| crystal | space group | system | measured | method | remark | result |
|---|---|---|---|---|---|---|
| TiPtSi2 | Pmn21 | Ga atom occupying a Si lattice site (Ga_Si) (next to 4 Pt, 3 Si and 3 Ti), 1 in every 16 substituted | - | PBEsol | - | energy of substitution -0.1 eV |
| La3Y2 | - | film, in (10-11) orientation,, parent-cubic {733} orientation, thickness of about 9 Å, with replacement of the outermost yttrium by lutetium | - | HSE06 | - | calculated bandgap energy 0.0 eV |
| Hf2TiVTa4Ge4 | Amm2 | - | - | HSE06 | - | electronic density of states near the Fermi level (within about 0.4 eV) 0.305 states/eV per atom; maximum zone-centre vibrational frequency of the computational cell 278.3 cm^-1 |
| ScBiSb2Te6 | Cm | neutral Sb vacancy (V_Sb) (site 1 of 2), 30-atom supercell | - | PBEsol0 | doubtful | M_tot per cell 1 μ_B; largest on-site spin moment 0.122 μ_B |
| ReCl2Br2 | Immm | Se atom occupying a Cl lattice site (Se_Cl), 1 in every 12 substituted | - | LDA | - | M_tot per cell 1.003 μ_B; largest on-site spin moment 0.810 μ_B |
| SnSi7GeC | Cm | - | - | r2SCAN | - | average distance between each Si atom and its closest neighbour 2.240 Å; average distance between each Ge atom and its closest neighbour 2.377 Å |
| zirconium germanate | I41/amd | (110) surface plane, 11.9 Å thin film | - | PBEsol | - | calculated bandgap energy 3.7 eV |
| Ti8Al3 | C2/m | In substituting for Al (next to 12 Ti), 1 in 9 | - | BEEF-vdW | doubtful: it includes the strain energy of another functional's geometry | energy of substitution 0.6 eV |
| BaSrCdAs2 | Cmc21 | (100) surface, 9.0 Å film | - | HSE06 | - | avg. NN distance rNN 2.840 Å; z_max − z_min of the slab's atomic positions 7.151 Å; shortest interatomic distance 2.621 Å |
| Y5Cu4Ga | P4/mmm | (110) surface, 4.9 Å film | - | LDA | doubtful: it includes the strain energy of another functional's geometry | surface formation energy 1.3 J/m² |
| Ti2CF2 | P-3m1 | - | - | r²SCAN+D3(BJ) | - | unit-cell edge length a 3.034 Å; lattice constant c 6.925 Å |
| K2PbSnAs2 | P3m1 | (11-20) surface plane, 6.3 Å thin film | - | HSE06 | - | CBM depth below vacuum 2.6 eV |
| Ru2Ni3Al5 | Cmmm | (100) surface plane, 6.1 Å thin film | - | PBEsol | - | work function 4.9 eV |
| Fe7InC2 | Fm-3m | - | - | BEEF-vdW | - | mean atomic volume 12 Å^3/atom |
| MoCo3Si5 | I-4m2 | Ir atom occupying a Co lattice site (Ir_Co) (next to 8 Si), 1 in every 12 substituted | - | r2SCAN | - | electronic density of states near the Fermi level (within about 0.4 eV) 0.264 states/eV per atom |
| CaGd2O4 | Fd-3m | neutral O vacancy (V_O), 28-atom supercell, elemental reference states | - | SevenNet-0 (machine-learned potential) | - | formation energy E_f 6.9 eV |
| beta-TeI | C2/m | - | band gap = 0.78 eV (β, single crystal, thermal gap from conductivity, electrical conductivity vs temperature) | PBEsol | - | calculated widest gap in the density of states around EF 0.550 eV; calculated E_gap (HOMO-LUMO) 0.550 eV |
| VAu | P21/m | (010) surface plane, 5.5 Å thin film | - | WC | - | work function 4.1 eV |
| In2GaP2As | Pm | neutral In vacancy (V_In) (site 1 of 4), 24-atom supercell | - | BEEF-vdW | doubtful: the moment doesn't fit the electron count, so bands are partly filled on this k-mesh | M_tot per cell 0.688 μ_B; largest on-site spin moment 0.247 μ_B |
| TeSe2 | C2 | - | - | SCAN+rVV10 | doubtful: it relaxed to a cell whose proportions differ from the given one's by over 8% | mean atomic volume 28 Å^3/atom |
| perovskite LuGaO3 | Pnma | (100) surface plane, 5.5 Å thin film | - | HSE06 | - | CBM depth below vacuum 2.8 eV |
| InCrFBr2 | P4/mmm | neutral In-on-Cr antisite (In_Cr), 30-atom supercell | - | PBEsol | doubtful | electron spin polarization in an energy window around EF 86.00 % |
| CsAgC2 | P42/mmc | neutral H interstitial (H_i), 32-atom supercell | - | r²SCAN+rVV10 | - | M_tot per cell 1 μ_B; largest on-site spin moment 0.218 μ_B |
| magnesium silicide | Fm-3m | As atom occupying a Mg lattice site (As_Mg), 1 in every 32 substituted | undoped Mg2Si (Fm-3m): band gap = 0.8 eV (approximate value) | HSE06 | - | calculated widest gap in the density of states around EF 0.474 eV; calculated E_gap (HOMO-LUMO) 0.000 eV |
| Fe7Rh | Im-3m | - | - | PBEsol+DMFT | - | maximum dynamically screened moment of a d shell in the paramagnetic state 2.302 μ_B; largest instantaneous d-electron local moment 2.621 μ_B |
| TaCo2In | Fm-3m | Sn atom occupying an In lattice site (Sn_In), 25% Sn-doped | - | r2SCAN | - | unit-cell edge length a 6.133 Å; average distance from the dopant site to its 8 nearest neighbors 2.641 Å; relative variation of the volume per atom 0.247 % |
| Zr6CoSi2 | P31m | Pt atom occupying a Co lattice site (Pt_Co), 1 in every 6 substituted | - | r2SCAN | - | energy of substitution -1.8 eV |
| TiNiAl2 | P3m1 | (11-20) surface, 7.0 Å film | - | PET-OMat-S (machine-learned potential) | - | surface formation energy 1.2 J/m² |
| Pb2CdI6 | P-31m | - | - | LDA | doubtful: it includes the strain energy of another functional's geometry | ΔHf -0.9 eV per atom |
| TbAl2 | Fd-3m | - | - | PBEsol | doubtful | electronic density of states near the Fermi level (within about 0.4 eV) 2.398 states/eV per atom |
| RhPdZnGa | P4mm | neutral Pd-on-Zn antisite (Pd_Zn), 32-atom supercell | - | r2SCAN | - | electronic density of states near the Fermi level (within about 0.4 eV) 0.294 states/eV per atom |
| Pd2Au6Al | - | (100) film, about 14 Å thick (on the ordered crystal's own axes) | - | HSE06 | - | electronic density of states near the Fermi level (within about 0.2 eV) 0.271 states/eV per atom |